Within DFT-PBEsol, Zr2NbV2Re [C2/m] (+1.5% biaxial strain in the (010) plane) is found to have a mean atomic volume of 17.3 A^3/atom.

Al$_{3}$NO$_{3}$ [R-3m] was studied in PET-OMat-S+D3(BJ) (machine-learned potential), where its mean atomic volume equals 9.2 A^3/atom.

Within GFN1-xTB (tight binding), In4NPAs2 [P-42m] is found to have a mean atomic volume of 24.4 A^3/atom.

An isolated sheet of gold(I) chloride (-1% biaxial strain in its plane) was studied in SCAN, where its electron affinity χ equals 3.21 eV.

TiNbO$_{4}$ [I-4m2] (+1.6% uniaxial strain along [110]) was studied in DFT-PBEsol, where its mean atomic volume equals 12.1 A^3/atom.

CaAuAs [P6$_{3}$/mmc] (+1% biaxial strain in the (10-10) plane) was studied in vdW-DF-cx, where its mean atomic volume equals 22.5 A^3/atom.

SiMoN$_{2}$ [P3m1] was studied in PET-OMat-S (machine-learned potential), where its K$_{0}$ equals 238 GPa.

Within DFT (LDA), TiSnSi$_{2}$O$_{8}$ [C2] (on the lattice of SnSi2GeO8) is found to have a hole effective mass m$_{h}$* harmonically averaged over directions of 2.662 mₑ.

Within DFT (r2SCAN), ordered Ge$_{0.375}$Si$_{0.625}$ [Amm2] is found to have a calculated smallest direct gap of 0.812 eV.

CsLuTi$_{2}$O$_{6}$ [Amm2] (at 4.5 GPa) was studied in mBJ, where its calculated bandgap energy equals 3.16 eV.

Within DFT-PBE, Fe2Mn3Ni3 [P-4m2] (on the lattice of Fe2Pt3Ni3) is found to have a magnetization M of 2.25 μB per atom.

tungsten trisulfide [P-42$_{1}$m] was studied in PET-MAD-S 1.6 (machine-learned potential) (remark: doubtful), where its ΔH$_{f}$ equals -0.31 eV atom⁻¹.

Within PBEsol+U, LiCuS [F-43m] is found to have a static dielectric constant of 10.2.

LiCu$_{2}$H$_{6}$ [P321] was studied in PET-OMat-S (machine-learned potential), where its softest optical mode frequency at q = 0 (negative if unstable) equals 95.29 cm^-1.

TlAlSSe [R3m] (+1.5% biaxial strain in the (0001) plane) was studied in PET-OMat-S (machine-learned potential) (remark: without LO-TO splitting), where its maximum zone-center phonon frequency (no LO-TO splitting) equals 337 cm^-1.

LaYAl2O6 [P-3m1] was studied in SevenNet-0 (machine-learned potential), where its mean atomic volume equals 12.9 A^3/atom.

SnZnSi$_{2}$O$_{6}$ [C2/c] (+1.5% biaxial strain in the (100) plane) was studied in DFT-PBEsol, where its mean atomic volume equals 13.7 A^3/atom.

Within DFT-PBE, Ni$_{2}$AgSn [Fm-3m] is found to have a softest optical mode frequency at q = 0 (negative if unstable) of 135.4 cm^-1.

As measured, unstrained LaNi3 (hexagonal, R-3m) has a = 5.083, c = 25.09 Å. Within DFT-PBEsol, LaNi$_{3}$ [R-3m] (+1% biaxial strain in the (0001) plane) is found to have a lattice parameter a of 5.016 Å, a c-axis lattice parameter of 24.42 Å, a volumetric mass density of 8.847 g/cm^3, an average nearest-neighbor distance of 2.556 Å, a minimum distance from La to its nearest neighbors of 2.876 Å and a maximum first-shell bond length around lanthanum of 3.383 Å.

Within DFT (r2SCAN), scandium monogermanide [Cmcm] is found to have a D(E) averaged from about 0.2 eV below to about 0.2 eV above E$_{F}$ of 0.470 states/eV per atom and a mean carrier speed at the Fermi energy of 4.742 10⁵ m/s.

When unstrained LaAlO3 (R-3c) is measured, the static permittivity is 24 (single crystal, 300 K, at 10 GHz). rhombohedral LAO [R-3c] (+1% biaxial strain in the (11-20) plane) was studied in DFT (LDA), where its static dielectric constant equals 26.3.

In experiments on SnO2 (P42/mnm), the band gap is 3.6 eV (bulk). Within hybrid DFT (HSE06), tin dioxide [P3$_{2}$21] is found to have a calculated smallest direct gap of 3.435 eV.

Within DFT (r2SCAN), MgSc [R-3m] is found to have a D(E) averaged from about 0.4 eV below to about 0.4 eV above E$_{F}$ of 0.922 states/eV per atom.

InGa$_{2}$Al$_{3}$As$_{6}$ [Cm] (-1% biaxial strain in the (001) plane) was studied in HSE06@PBE, where its calculated smallest direct gap equals 1.408 eV.